Relaxed structures from a DFT study of an O vacancy near the interface of SiO2 on Si0.5Ge0.5(001) strained to Si

They can include metastable forms and reference structures, such as a clean host or a free molecule. Learned potentials proposed many of the starting structures, and made any amorphous part.

A reaction's end (Ge44H9NO68Si89), relaxed in r2SCAN:
211
Lattice="10.8886 0 0 0 10.8886 0 0.5626 0.159 30.5215" pbc="T T T"
O 2.85 8.175 0.134
O 8.363 2.681 0.248
Si 4.401 4.147 0.639
Si 1.684 7.095 0.591
Si 3.922 9.335 0.629
Si 1.317 1.257 0.712
Si 7.275 1.552 0.77
Si 9.434 3.794 0.838
Si 7.492 7.367 0.758
Si 9.137 9.117 0.75
Si 2.793 5.403 1.865
Ge 5.609 8.245 1.942
Si 8.3 5.512 1.994
Ge 0.132 8.242 1.97
Si 2.804 10.896 2.011
Ge 5.715 2.807 2.063
Si 8.272 10.834 2.122
Ge 0.086 2.641 2.176
Ge 4.189 6.783 3.306
Ge 4.204 1.407 3.372
Si 1.516 4.098 3.392
Ge 9.695 6.809 3.432
Si 1.475 9.574 3.434
Si 7.008 4.182 3.479
Si 6.863 9.572 3.487
Ge 9.601 1.284 3.569
Si 2.859 8.196 4.745
Si 2.869 2.788 4.795
Ge 5.537 5.458 4.835
Si 8.288 8.212 4.799
Ge 5.518 0.028 4.878
Si 8.303 2.787 4.864
Ge 0.155 5.414 4.852
Ge 0.129 10.83 4.935
Ge 1.528 1.408 6.232
Si 4.17 4.114 6.243
Ge 1.546 6.841 6.215
Ge 6.952 6.849 6.229
Si 4.135 9.533 6.224
Ge 6.942 1.42 6.256
Si 9.645 4.092 6.265
Si 9.591 9.51 6.277
Si 8.278 5.435 7.625
Ge 5.555 8.239 7.641
Ge 11.017 8.195 7.645
Si 2.819 10.881 7.633
Ge 5.56 2.804 7.66
Ge 11.026 2.769 7.674
Si 2.841 5.454 7.65
Si 8.269 10.892 7.652
Ge 4.153 1.395 9.02
Ge 9.621 6.8 9.036
Ge 9.609 1.379 9.075
Si 1.514 4.117 9.063
Si 6.957 4.126 9.067
Ge 4.175 6.843 9.068
Si 1.486 9.558 9.051
Si 6.922 9.58 9.06
Si 8.272 8.201 10.402
Ge 5.529 10.935 10.45
Si 2.859 2.784 10.452
Si 8.272 2.782 10.481
Ge 10.991 5.415 10.465
Ge 5.571 5.45 10.477
Si 2.83 8.25 10.464
Ge 11.002 10.874 10.483
Ge 1.51 6.811 11.844
Si 9.566 9.519 11.82
Ge 1.536 1.397 11.859
Ge 6.879 1.44 11.897
Si 4.196 4.103 11.88
Si 9.611 4.101 11.898
Ge 6.972 6.846 11.874
Si 4.145 9.633 11.864
Ge 10.929 8.153 13.202
Ge 5.566 8.304 13.191
Si 8.194 10.842 13.19
Si 2.859 0.074 13.345
Ge 11.034 2.764 13.257
Si 8.259 5.423 13.312
Si 2.883 5.452 13.255
Ge 5.523 2.828 13.406
Ge 9.563 1.309 14.515
Si 1.436 9.505 14.52
Si 1.553 4.108 14.639
Ge 4.225 6.931 14.598
Ge 9.585 6.806 14.719
Si 6.877 9.587 14.693
Si 6.924 4.189 14.824
Ge 4.138 1.481 14.914
Si 10.916 10.761 15.82
Si 2.746 8.217 15.944
Si 8.318 2.684 16.012
Ge 11.094 5.445 16.032
Si 8.23 8.237 16.058
Ge 5.646 5.768 16.176
Ge 5.604 10.933 16.239
Si 2.964 3.131 16.297
O 1.063 0.885 16.597
Si 10.068 3.655 17.207
Si 1.957 6.467 17.261
Si 9.488 9.697 17.311
Si 3.968 9.587 17.374
Si 7.377 1.119 17.504
Si 4.035 4.76 17.544
Si 0.75 2.017 17.708
O 2.24 2.675 17.769
Ge 6.964 7.143 17.766
O 8.474 10.852 17.933
H 3.08 10.508 18.143
O 5.335 3.833 18.224
O 10.186 8.857 18.548
H 9.697 4.04 18.581
O 1.25 6.98 18.712
O 6.989 1.905 18.894
Si 5.369 8.517 18.867
O 11.158 1.25 19.052
Si 6.416 3.369 19.3
N 3.395 4.922 19.375
O 9.661 6.381 19.45
Si 10.775 7.574 19.356
O 7.629 4.443 19.5
H 2.393 5.076 19.458
Si 8.078 6.01 19.642
O 5.985 9.785 19.741
H 3.834 5.769 19.751
H 3.642 4.135 19.974
O 4.756 7.489 20.043
Si 10.903 1.215 20.636
O 5.659 3.241 20.73
O 11.162 8.099 20.845
O 9.322 1.131 21.019
O 4.723 0.796 21.215
O 0.64 2.571 21.239
O 7.792 6.376 21.222
Si 5.672 10.381 21.213
O 0.714 10.751 21.211
O 3.221 2.884 21.572
Si 4.734 2.338 21.69
Si 4.581 7.667 21.659
Si 10.976 9.377 21.811
O 1.614 4.918 21.938
O 7.056 10.82 21.895
O 3.067 7.202 21.99
O 4.895 9.209 22.039
O 9.383 9.613 22.046
Si 8.625 0.154 22.119
Si 1.752 3.292 22.144
O 5.566 6.692 22.478
Si 7.074 6.135 22.658
Si 2.358 6.033 22.858
O 7.044 4.566 23.09
O 5.31 2.52 23.187
O 0.808 9.105 23.224
O 8.824 0.811 23.575
O 3.515 5.204 23.624
O 1.499 2.808 23.654
O 7.758 6.974 23.863
Si 6.286 3.492 24.048
O 1.378 6.666 23.963
H 1.967 3.218 24.39
Si 0.698 8.057 24.444
O 10.061 7.742 24.788
O 7.307 2.544 24.858
Si 8.152 1.169 24.992
O 5.403 4.311 25.133
Si 3.987 5.079 25.159
Si 8.614 7.221 25.216
O 7.202 10.813 25.451
O 1.418 8.661 25.736
O 2.809 4.182 25.832
O 4.117 6.542 25.817
O 9.37 1.428 26.02
O 8.734 5.811 26.02
O 7.978 8.369 26.175
O 5.457 8.828 26.208
Si 6.9 9.553 26.436
H 2.88 10.61 26.411
O 0.8 2.69 26.665
Si 4.576 7.65 26.912
Si 2.176 9.436 26.937
Si 10.196 2.233 27.145
Si 2.076 3.561 27.137
O 9.39 3.607 27.478
Si 8.999 5.186 27.494
O 3.264 8.367 27.537
O 3.155 2.611 27.867
O 5.311 4.172 27.916
O 6.93 10.16 27.943
O 5.45 6.848 28.023
O 1.1 9.929 28.044
O 1.663 4.783 28.098
O 5.43 1.467 28.238
O 10.22 6.036 28.17
O 7.637 5.349 28.343
O 10.39 1.188 28.373
Si 4.613 2.83 28.528
Si 6.052 5.457 28.606
Si 6.176 0.238 29.004
Si 0.605 5.542 29.056
Si 11.051 10.761 29.072
O 9.93 9.764 29.694
O 1.412 6.74 29.78
H 7.752 7.301 29.848
O 5.089 10.238 29.815
O 7.257 0.918 29.985
O 4.473 3.127 30.113
O 10.912 4.48 30.114
O 5.771 5.392 30.206
H 2.447 2.342 30.255
O 1.009 0.331 30.364

A reaction's end (Ge44H9NO68Si89), relaxed in r2SCAN:
211
Lattice="10.8886 0 0 0 10.8886 0 0.5626 0.159 30.5215" pbc="T T T"
O 2.867 8.151 0.126
O 8.383 2.658 0.249
Si 4.415 4.13 0.643
Si 1.697 7.074 0.583
Si 3.94 9.312 0.618
Si 1.323 1.242 0.717
Si 9.148 9.093 0.744
Si 7.291 1.53 0.766
Si 9.451 3.775 0.835
Si 7.508 7.341 0.755
Si 2.808 5.385 1.863
Ge 5.625 8.223 1.935
Si 8.318 5.488 1.993
Ge 0.146 8.22 1.962
Si 2.816 10.868 2.001
Ge 5.732 2.784 2.06
Si 8.289 10.81 2.116
Ge 0.109 2.633 2.179
Ge 4.21 6.758 3.301
Ge 4.221 1.377 3.362
Si 1.539 4.08 3.396
Ge 9.717 6.783 3.428
Si 1.495 9.544 3.429
Si 7.029 4.153 3.476
Si 6.883 9.546 3.48
Ge 9.625 1.258 3.558
Si 2.881 8.165 4.74
Si 2.891 2.76 4.789
Ge 5.56 5.429 4.829
Si 8.309 8.186 4.792
Si 8.327 2.756 4.857
Ge 0.177 5.39 4.853
Ge 0.15 10.802 4.928
Ge 5.536 10.888 4.871
Ge 1.551 1.377 6.223
Ge 6.965 1.388 6.248
Si 4.197 4.081 6.237
Ge 1.574 6.809 6.216
Ge 6.977 6.819 6.221
Si 4.158 9.501 6.217
Si 9.669 4.059 6.257
Si 9.612 9.48 6.272
Si 2.873 5.416 7.648
Si 8.303 5.402 7.615
Ge 0.151 8.162 7.638
Ge 5.579 8.207 7.633
Si 2.841 10.846 7.623
Si 8.289 10.861 7.647
Ge 0.162 2.735 7.666
Ge 5.586 2.769 7.655
Ge 4.181 1.351 9.009
Ge 9.651 6.758 9.027
Si 1.51 9.523 9.042
Ge 9.634 1.345 9.069
Si 1.548 4.071 9.057
Si 6.985 4.093 9.055
Ge 4.209 6.807 9.065
Si 6.946 9.544 9.056
Si 2.883 2.726 10.446
Si 8.302 8.162 10.389
Ge 5.546 10.89 10.45
Si 8.305 2.758 10.471
Ge 5.609 5.413 10.474
Ge 11.034 5.378 10.453
Si 2.853 8.211 10.452
Ge 11.022 10.832 10.475
Ge 1.538 6.78 11.841
Si 9.597 9.467 11.816
Ge 1.56 1.332 11.86
Ge 6.912 1.405 11.869
Si 4.218 4.061 11.854
Si 9.661 4.069 11.887
Ge 7.015 6.814 11.871
Si 4.154 9.584 11.865
Si 2.914 5.409 13.237
Ge 10.966 8.116 13.218
Ge 5.58 8.249 13.179
Si 8.218 10.8 13.16
Ge 11.067 2.715 13.25
Si 8.356 5.428 13.303
Ge 5.549 2.788 13.366
Si 2.838 10.868 13.365
Ge 9.614 1.226 14.492
Si 1.585 4.07 14.624
Ge 4.257 6.865 14.597
Si 1.464 9.379 14.623
Si 7.011 4.148 14.721
Si 6.897 9.548 14.651
Ge 4.149 1.416 14.838
Ge 9.668 6.79 14.796
Si 8.345 2.638 15.918
Si 10.921 10.694 15.881
Si 2.749 8.005 16.04
Ge 11.171 5.361 16.106
Ge 5.818 5.731 16.083
Si 8.265 8.277 16.069
Si 3.035 3.077 16.218
Ge 5.57 10.864 16.16
O 1.1 0.842 16.581
Si 10.055 3.567 17.19
Si 4.107 4.833 17.321
Si 3.932 9.543 17.322
Si 7.226 1.208 17.377
Si 9.368 9.823 17.393
Si 1.931 6.295 17.589
Si 0.797 1.977 17.686
O 2.287 2.659 17.697
Ge 6.947 7.207 17.738
O 8.34 0.118 17.932
H 3.028 10.49 18.035
O 6.619 2.135 18.586
H 9.633 3.943 18.561
O 1.097 7.413 18.55
O 4.859 4.197 18.678
O 9.883 9.033 18.747
Si 5.321 8.55 18.856
H 2.029 4.118 18.996
O 0.365 1.248 19.068
N 1.665 5.055 19.172
Si 6.196 3.525 19.309
O 7.485 4.53 19.357
H 0.685 4.974 19.446
O 9.645 6.417 19.399
Si 10.639 7.736 19.367
Si 8.037 6.059 19.598
O 5.928 9.828 19.721
H 2.149 5.431 19.984
O 4.728 7.507 20.004
Si 10.93 1.219 20.643
O 5.794 3.165 20.824
O 11.082 8.12 20.884
O 9.336 1.136 20.98
O 7.814 6.333 21.206
Si 5.638 10.388 21.215
O 0.718 10.759 21.248
O 4.681 0.798 21.277
O 0.654 2.582 21.254
O 3.245 2.949 21.536
Si 4.573 7.644 21.616
Si 4.732 2.355 21.719
O 7.047 10.835 21.85
Si 10.957 9.401 21.861
O 3.06 7.17 21.974
O 4.893 9.185 22.026
Si 8.607 0.197 22.1
O 1.582 4.909 22.051
O 9.373 9.66 22.114
Si 1.788 3.278 22.165
O 5.575 6.679 22.429
Si 7.075 6.119 22.64
Si 2.381 6.036 22.909
O 7.039 4.56 23.106
O 5.259 2.544 23.24
O 0.815 9.11 23.255
O 8.78 0.902 23.537
O 1.583 2.716 23.656
O 3.554 5.215 23.65
O 7.762 6.967 23.841
O 1.439 6.695 24.027
Si 6.27 3.502 24.075
H 2.041 3.13 24.397
Si 0.708 8.067 24.479
O 10.07 7.715 24.779
O 7.279 2.553 24.9
Si 8.139 1.185 24.984
O 5.426 4.343 25.175
Si 3.998 5.082 25.192
Si 8.614 7.208 25.198
O 7.214 10.802 25.425
O 2.822 4.161 25.835
O 1.388 8.69 25.783
O 4.098 6.542 25.858
O 9.373 1.421 26.002
O 8.73 5.802 26.011
O 7.984 8.362 26.155
O 5.464 8.822 26.212
Si 6.91 9.549 26.419
H 2.89 10.622 26.418
O 0.805 2.671 26.666
Si 4.581 7.656 26.934
Si 2.187 9.456 26.961
Si 10.194 2.221 27.135
Si 2.08 3.544 27.137
O 9.392 3.598 27.466
Si 8.998 5.176 27.484
O 3.276 8.387 27.556
O 3.156 2.597 27.876
O 5.301 4.169 27.928
O 6.947 10.164 27.924
O 5.456 6.849 28.044
O 1.663 4.771 28.088
O 1.134 9.957 28.085
O 5.437 1.46 28.243
O 10.22 6.022 28.167
O 7.636 5.336 28.335
O 10.374 1.177 28.367
Si 4.614 2.82 28.535
Si 6.054 5.45 28.611
Si 6.19 0.227 28.995
Si 0.607 5.527 29.049
Si 11.04 10.764 29.087
O 9.929 9.741 29.686
O 1.42 6.722 29.774
H 7.772 7.269 29.845
O 5.11 10.215 29.805
O 7.272 0.902 29.979
O 4.477 3.111 30.121
O 10.921 4.463 30.108
H 2.46 2.298 30.237
O 5.787 5.375 30.213
O 0.953 0.343 30.403

A reaction's end (Ge44H9NO68Si89), relaxed in r2SCAN:
211
Lattice="10.8886 0 0 0 10.8886 0 0.5626 0.159 30.5215" pbc="T T T"
O 2.879 8.129 0.131
O 8.392 2.638 0.253
Si 4.42 4.114 0.64
Si 1.709 7.055 0.589
Si 3.95 9.292 0.622
Si 1.332 1.215 0.712
Si 9.156 9.073 0.745
Si 7.299 1.511 0.767
Si 9.462 3.752 0.841
Si 7.517 7.32 0.756
Si 2.817 5.364 1.868
Ge 5.636 8.2 1.938
Si 8.328 5.467 1.992
Ge 0.155 8.201 1.964
Si 2.825 10.847 2.001
Ge 5.739 2.766 2.056
Si 8.297 10.79 2.118
Ge 0.119 2.606 2.18
Ge 4.222 6.735 3.305
Ge 4.231 1.356 3.359
Si 1.549 4.055 3.396
Ge 9.727 6.761 3.427
Si 1.505 9.523 3.43
Si 7.04 4.132 3.472
Si 6.893 9.523 3.482
Ge 9.635 1.234 3.561
Si 2.892 8.144 4.742
Si 2.903 2.735 4.788
Ge 5.574 5.405 4.829
Si 8.32 8.162 4.792
Si 8.337 2.736 4.856
Ge 0.186 5.367 4.85
Ge 0.161 10.778 4.931
Ge 5.545 10.867 4.869
Ge 1.564 1.354 6.225
Ge 6.974 1.367 6.244
Si 4.214 4.052 6.232
Ge 1.583 6.786 6.213
Ge 6.989 6.796 6.222
Si 4.169 9.479 6.218
Si 9.68 4.038 6.257
Si 9.624 9.454 6.271
Si 2.889 5.389 7.633
Si 8.316 5.38 7.618
Ge 0.162 8.138 7.641
Ge 5.592 8.184 7.633
Si 2.852 10.823 7.626
Si 8.299 10.84 7.638
Ge 0.174 2.715 7.666
Ge 5.598 2.741 7.659
Ge 4.194 1.322 9.018
Si 1.574 4.049 9.047
Ge 9.665 6.734 9.033
Si 1.519 9.501 9.045
Ge 9.643 1.32 9.06
Si 6.999 4.068 9.056
Ge 4.216 6.777 9.052
Si 6.962 9.524 9.05
Si 2.896 2.702 10.449
Ge 11.069 5.355 10.444
Si 2.864 8.176 10.442
Si 8.319 8.151 10.388
Si 8.322 2.73 10.469
Ge 5.615 5.39 10.465
Ge 11.027 10.814 10.474
Ge 5.561 10.857 10.455
Ge 7.016 6.804 11.848
Si 9.61 9.454 11.827
Ge 1.559 1.317 11.862
Ge 6.928 1.376 11.869
Si 4.231 4.04 11.854
Si 9.707 4.035 11.865
Ge 1.548 6.766 11.853
Si 4.167 9.531 11.856
Si 2.922 5.385 13.24
Si 8.405 5.428 13.22
Ge 10.978 8.105 13.238
Ge 5.587 8.211 13.202
Si 8.229 10.78 13.177
Ge 11.077 2.687 13.287
Si 2.83 10.812 13.326
Ge 5.564 2.761 13.359
Ge 9.624 1.182 14.535
Si 7.107 4.129 14.618
Ge 4.283 6.797 14.626
Si 1.607 4.064 14.651
Si 1.468 9.373 14.655
Si 6.914 9.514 14.667
Ge 4.144 1.327 14.767
Ge 9.657 6.763 14.779
Si 8.387 2.674 15.91
Ge 5.96 5.678 15.997
Si 2.829 8.042 16.046
Si 10.926 10.667 15.968
Ge 11.159 5.366 16.11
Si 8.276 8.248 16.099
Ge 5.575 10.856 16.14
Si 3.031 2.92 16.165
O 1.073 0.88 16.606
Si 4.407 4.477 17.133
Si 10.066 3.605 17.242
Si 7.193 1.27 17.325
H 3.371 5.539 17.284
Si 3.964 9.573 17.367
Si 9.298 9.842 17.462
Si 1.58 6.716 17.58
Si 0.812 2.023 17.728
O 2.311 2.676 17.678
Ge 6.913 7.167 17.741
O 8.302 0.194 17.841
H 3.023 10.522 18.027
O 0.524 7.848 18.152
O 6.657 2.089 18.632
H 9.609 4.01 18.584
O 4.943 4.105 18.643
Si 5.328 8.537 18.899
O 9.462 9.174 18.971
O 0.37 1.241 19.076
N 2.058 6.034 19.069
H 2.713 5.285 19.208
Si 6.247 3.468 19.362
O 7.512 4.49 19.415
Si 10.364 7.885 19.372
O 9.53 6.487 19.46
Si 7.96 6.047 19.641
O 5.958 9.815 19.741
H 1.928 6.569 19.915
O 4.784 7.5 20.068
Si 10.929 1.241 20.652
O 11.099 8.186 20.792
O 5.795 3.152 20.864
O 9.335 1.138 20.986
O 0.631 2.613 21.239
O 7.709 6.338 21.235
Si 5.656 10.39 21.23
O 4.687 0.789 21.271
O 0.732 10.794 21.275
O 3.234 2.932 21.538
Si 4.713 2.339 21.738
Si 4.578 7.66 21.672
Si 10.976 9.419 21.845
O 7.059 10.841 21.87
O 1.599 4.945 21.985
O 3.053 7.219 22.011
Si 8.621 0.197 22.11
Si 1.772 3.32 22.124
O 4.908 9.203 22.058
O 9.395 9.661 22.124
O 5.537 6.698 22.537
Si 7.032 6.111 22.693
Si 2.374 6.037 22.89
O 7.005 4.547 23.134
O 0.839 9.07 23.22
O 5.234 2.517 23.263
O 8.792 0.899 23.55
O 1.54 2.784 23.626
O 3.536 5.204 23.64
O 7.768 6.949 23.87
O 1.419 6.664 24.023
Si 6.244 3.477 24.095
H 2.011 3.186 24.364
Si 0.715 8.051 24.463
O 10.072 7.735 24.782
O 7.262 2.531 24.914
Si 8.137 1.172 24.992
O 5.396 4.32 25.19
Si 3.976 5.076 25.182
Si 8.63 7.201 25.215
O 7.22 10.779 25.425
O 2.798 4.162 25.832
O 4.089 6.535 25.85
O 1.41 8.687 25.755
O 9.361 1.412 26.02
O 8.765 5.793 26.022
O 7.991 8.343 26.179
O 5.469 8.805 26.213
Si 6.914 9.531 26.424
H 2.895 10.619 26.424
O 0.802 2.652 26.674
Si 4.578 7.641 26.928
Si 2.19 9.446 26.949
Si 10.192 2.207 27.148
Si 2.076 3.53 27.133
O 9.398 3.587 27.487
Si 9.009 5.166 27.497
O 3.275 8.378 27.552
O 3.162 2.586 27.864
O 5.313 4.15 27.93
O 6.949 10.15 27.927
O 5.447 6.831 28.041
O 1.666 4.752 28.095
O 1.124 9.935 28.067
O 5.436 1.442 28.25
O 10.224 6.01 28.194
O 7.638 5.334 28.333
O 10.375 1.161 28.379
Si 4.616 2.806 28.532
Si 6.056 5.437 28.609
Si 6.194 0.212 28.998
Si 0.617 5.508 29.06
Si 11.044 10.742 29.082
O 9.934 9.72 29.688
O 1.432 6.702 29.783
H 7.78 7.252 29.846
O 5.118 10.197 29.812
O 7.278 0.886 29.981
O 4.473 3.1 30.119
O 10.939 4.44 30.121
H 2.466 2.274 30.234
O 5.79 5.362 30.213
O 0.97 0.311 30.396

A reaction's end (Ge44H9NO68Si89), relaxed in r2SCAN:
211
Lattice="10.8886 0 0 0 10.8886 0 0.5626 0.159 30.5215" pbc="T T T"
O 2.872 8.151 0.128
O 8.388 2.657 0.252
Si 4.419 4.13 0.646
Si 1.702 7.074 0.585
Si 3.944 9.312 0.621
Si 1.328 1.241 0.72
Si 9.152 9.093 0.747
Si 7.296 1.53 0.769
Si 9.455 3.775 0.838
Si 7.512 7.34 0.759
Si 2.812 5.384 1.866
Ge 5.63 8.222 1.938
Si 8.322 5.487 1.997
Ge 0.151 8.219 1.965
Si 2.821 10.868 2.004
Ge 5.736 2.784 2.063
Si 8.293 10.81 2.119
Ge 0.114 2.633 2.182
Ge 4.215 6.757 3.304
Ge 4.226 1.377 3.365
Si 1.544 4.08 3.399
Ge 9.722 6.783 3.431
Si 1.499 9.543 3.432
Si 7.033 4.152 3.479
Si 6.887 9.545 3.483
Ge 9.63 1.258 3.561
Si 2.885 8.165 4.744
Si 2.896 2.759 4.792
Ge 5.564 5.428 4.832
Si 8.313 8.185 4.795
Si 8.331 2.755 4.86
Ge 0.182 5.389 4.856
Ge 0.154 10.801 4.931
Ge 5.541 10.888 4.874
Ge 1.556 1.376 6.226
Si 4.202 4.08 6.24
Ge 1.579 6.808 6.219
Ge 6.982 6.819 6.224
Si 4.163 9.5 6.22
Ge 6.97 1.387 6.251
Si 9.674 4.058 6.261
Si 9.617 9.479 6.275
Si 8.308 5.401 7.618
Ge 0.156 8.162 7.641
Ge 5.584 8.206 7.636
Si 2.846 10.845 7.626
Si 8.294 10.86 7.65
Ge 0.167 2.734 7.669
Ge 5.591 2.768 7.658
Si 2.878 5.415 7.651
Ge 4.186 1.351 9.012
Ge 9.656 6.758 9.03
Si 1.514 9.522 9.045
Ge 9.639 1.344 9.071
Si 1.553 4.07 9.06
Si 6.99 4.092 9.058
Ge 4.213 6.806 9.068
Si 6.951 9.543 9.059
Si 2.888 2.725 10.449
Si 8.307 8.161 10.393
Si 8.31 2.757 10.474
Ge 5.614 5.412 10.477
Ge 11.039 5.377 10.456
Si 2.858 8.211 10.455
Ge 11.027 10.831 10.478
Ge 5.551 10.89 10.453
Ge 1.543 6.779 11.845
Si 9.602 9.467 11.819
Ge 1.565 1.331 11.863
Ge 6.917 1.404 11.872
Si 4.222 4.06 11.857
Si 9.667 4.068 11.89
Ge 7.02 6.813 11.874
Si 4.159 9.582 11.868
Si 2.919 5.408 13.24
Ge 10.971 8.115 13.221
Ge 5.585 8.248 13.182
Si 8.223 10.8 13.163
Ge 11.072 2.714 13.253
Si 8.361 5.427 13.306
Ge 5.554 2.787 13.37
Si 2.844 10.867 13.368
Ge 9.619 1.225 14.495
Si 1.59 4.069 14.627
Ge 4.262 6.864 14.601
Si 1.47 9.378 14.626
Si 7.016 4.147 14.724
Si 6.902 9.547 14.654
Ge 4.154 1.415 14.841
Ge 9.673 6.789 14.8
Si 8.35 2.637 15.92
Si 10.927 10.693 15.884
Si 2.754 8.004 16.043
Ge 11.176 5.361 16.109
Ge 5.824 5.73 16.086
Si 8.27 8.276 16.072
Si 3.041 3.077 16.221
Ge 5.575 10.863 16.163
O 1.107 0.841 16.584
Si 10.06 3.567 17.192
Si 4.113 4.832 17.324
Si 3.937 9.542 17.324
Si 7.231 1.207 17.379
Si 9.374 9.822 17.395
Si 1.936 6.293 17.593
Si 0.802 1.976 17.688
O 2.292 2.659 17.699
Ge 6.952 7.207 17.742
O 8.345 0.117 17.934
H 3.033 10.489 18.038
O 6.625 2.134 18.588
H 9.638 3.942 18.563
O 1.103 7.411 18.555
O 4.864 4.195 18.681
O 9.889 9.032 18.748
Si 5.326 8.55 18.859
H 2.032 4.115 18.996
O 0.37 1.248 19.07
N 1.669 5.052 19.174
Si 6.201 3.524 19.312
O 7.49 4.53 19.36
H 0.689 4.971 19.446
O 9.65 6.416 19.403
Si 10.644 7.735 19.371
Si 8.043 6.059 19.601
O 5.933 9.829 19.723
H 2.152 5.426 19.987
O 4.732 7.507 20.008
Si 10.935 1.22 20.646
O 5.8 3.163 20.827
O 11.085 8.12 20.888
O 9.34 1.138 20.982
O 7.819 6.333 21.21
Si 5.642 10.389 21.218
O 4.683 0.798 21.28
O 0.66 2.583 21.256
O 0.722 10.759 21.251
O 3.25 2.952 21.538
Si 4.578 7.644 21.619
Si 4.737 2.355 21.721
Si 10.96 9.402 21.864
O 7.051 10.839 21.851
O 3.065 7.172 21.977
O 4.898 9.185 22.029
Si 8.611 0.199 22.102
O 1.586 4.911 22.053
O 9.377 9.661 22.116
Si 1.793 3.28 22.167
O 5.579 6.678 22.431
Si 7.079 6.118 22.643
Si 2.386 6.037 22.911
O 7.042 4.559 23.109
O 5.263 2.543 23.243
O 0.817 9.112 23.259
O 8.784 0.903 23.539
O 1.588 2.717 23.657
O 3.558 5.216 23.653
O 7.765 6.967 23.845
O 1.443 6.697 24.03
Si 6.274 3.501 24.078
H 2.045 3.13 24.399
Si 0.711 8.067 24.482
O 10.073 7.713 24.782
O 7.283 2.553 24.903
Si 8.143 1.185 24.987
O 5.429 4.341 25.178
Si 4.001 5.082 25.194
Si 8.618 7.207 25.201
O 7.218 10.802 25.427
O 2.825 4.162 25.838
O 1.389 8.69 25.787
O 4.103 6.542 25.86
O 9.377 1.421 26.005
O 8.733 5.801 26.015
O 7.988 8.362 26.157
O 5.468 8.822 26.216
Si 6.914 9.549 26.422
H 2.894 10.621 26.421
O 0.809 2.671 26.669
Si 4.585 7.655 26.936
Si 2.19 9.456 26.964
Si 10.198 2.221 27.138
Si 2.084 3.544 27.139
O 9.396 3.598 27.469
Si 9.002 5.176 27.487
O 3.279 8.386 27.558
O 3.16 2.597 27.878
O 5.306 4.169 27.93
O 6.952 10.165 27.927
O 5.46 6.849 28.046
O 1.668 4.771 28.091
O 1.139 9.956 28.089
O 5.441 1.459 28.246
O 10.224 6.022 28.169
O 7.641 5.336 28.339
O 10.378 1.177 28.37
Si 4.618 2.82 28.537
Si 6.059 5.45 28.614
Si 6.195 0.227 28.998
Si 0.612 5.528 29.052
Si 11.044 10.764 29.09
O 9.933 9.741 29.689
O 1.424 6.723 29.777
H 7.777 7.269 29.848
O 5.115 10.214 29.808
O 7.276 0.902 29.982
O 4.481 3.112 30.124
O 10.925 4.463 30.111
H 2.465 2.296 30.24
O 5.79 5.375 30.216
O 0.957 0.343 30.406
